We ran DFT-r2SCAN on BaAgSb [P63/mmc, #194] and found that its energy of formation is -0.93 eV per atom. We ran DFT-r2SCAN on USiS [P4/nmm] and found that its energy of formation is -1.16 eV per atom. We ran r2SCAN+rVV10 on trirutile zinc antimonate and found that its energy of formation is -1.67 eV per atom. We ran r2SCAN+rVV10 on AcZn3P3 [Pnma] and found that its energy of formation is -0.75 eV per atom. When Tl2MoO4 [C2] is calculated with DFT-r2SCAN, the energy of formation is -1.68 eV per atom. We ran DFT-r2SCAN on UPt2 [Cmcm] and found that its energy of formation is -0.92 eV per atom. When CsZn2As2 [I4/mmm, #139] is calculated with r2SCAN+rVV10, the energy of formation is -0.45 eV per atom. We ran r2SCAN+rVV10 on TiSeBr [P21/m, #11] and found that its energy of formation is -1.39 eV per atom. We ran DFT-r2SCAN on Ba3In(BO3)3 [R-3, #148] and found that its energy of formation is -2.83 eV per atom. We ran DFT-r2SCAN on BaIr2Al9 [P6/mmm, #191] and found that its energy of formation is -0.62 eV per atom. We ran DFT-r2SCAN on Zr2WB6 [P6/mmm, #191] and found that its energy of formation is -0.73 eV per atom. We ran DFT-r2SCAN on Na10Ba2O7 [P-3m1, #164] and found that its energy of formation is -1.65 eV per atom. We ran DFT-r2SCAN on Na2CdS2 [P-4m2, #115] and found that its energy of formation is -1.07 eV per atom. When LaMnSi [P4/nmm, #129] is calculated with DFT-r2SCAN, the energy of formation is -0.61 eV per atom. We ran DFT-PBE on Cu3Au-type Pt3In and found that its energy of formation is -0.35 eV per atom. We ran DFT-r2SCAN on Ru2AuAl3 [P4/mmm, #123] and found that its energy of formation is -0.69 eV per atom. We ran DFT-PBEsol on AcGaGe [I41md, #109] and found that its energy of formation is -0.72 eV per atom. When AgTi2TaS6 [P3m1, #156] is calculated with r2SCAN+rVV10, the energy of formation is -1.26 eV per atom. When SiO(SO4) [C2/c, #15] is calculated with DFT-r2SCAN, the energy of formation is -1.88 eV per atom. When Rb2BeGeO4 [I-4, #82] is calculated with DFT-r2SCAN, the energy of formation is -2.14 eV per atom. We ran r2SCAN+rVV10 on LaRhAs [P4/nmm] and found that its energy of formation is -1.08 eV per atom. We ran r2SCAN+rVV10 on Cs3SbTe4 [P1] and found that its energy of formation is -0.83 eV per atom. We ran r2SCAN+rVV10 on Pd5AgTe2 [I4/mmm, #139] and found that its energy of formation is -0.19 eV per atom. When K3BrCl2 [I4/mmm] is calculated with r2SCAN+rVV10, the energy of formation is -2.18 eV per atom. When BaScPb [I4/mmm, #139] is calculated with r2SCAN+rVV10, the energy of formation is -0.61 eV per atom. When NaYNH [P4/mmm, #123] is calculated with DFT-HSE06, the energy of formation is -0.84 eV per atom. When cubic perovskite BaPaO3 is calculated with DFT-r2SCAN, the energy of formation is -3.45 eV per atom. When CsRbNiF6 [F-43m] is calculated with DFT-r2SCAN, the energy of formation is -2.49 eV per atom. When Pb3Te4 [R-3m] is calculated with r2SCAN+rVV10, the energy of formation is -0.29 eV per atom. We ran r2SCAN+rVV10 on LiYTe2 [P-3m1, #164] and found that its energy of formation is -1.53 eV per atom. We ran DFT-r2SCAN on Ac2(AsO3)(AsO4) [Pm] and found that its energy of formation is -2.60 eV per atom. When Pt2Be [I4/mmm, #139] is calculated with DFT-PBE, the energy of formation is -0.56 eV per atom.